AgFr₂Cl₆ [#225] by r2SCAN => density of states within about 0.2 eV of the Fermi level 0.627 states/eV per atom
TaTi [P4/nmm] by PBEsol => calculated band gap 0.00 eV
Ti4CuNi [P4/mmm] by EAM (force field) (remark: doubtful: it relaxed to a cell whose proportions differ from the given one's by over 8%) => volume 15.5 Å³ per atom
PbGeIn2F10 [C2] by PBEsol => formation energy -2.34 eV per atom
Ga₅N₂PAs₂ [#160], -2.4% biaxial strain in the (0001) plane by r2SCAN => strain normal to the (0001) plane 1.193 %
ZnBeTe₂ [#122] by r2SCAN => electron effective mass 0.35 electron masses
PbSiCl₆ [#225] by HSEsol+SOC (remark: doubtful) => hole mass (harmonic mean over directions) 1.609 m_e
Ba2AgAuIn [Imm2], +2.4% uniaxial strain along [010] by vdW-DF2 (remark: doubtful: it relaxed to a cell whose proportions differ from the given one's by over 8%) => density of states within about 0.2 eV of the Fermi level 0.768 states/eV per atom, energy relative to the unstrained cell 1.579 meV/atom, uniaxial stress, positive in tension 0.609 GPa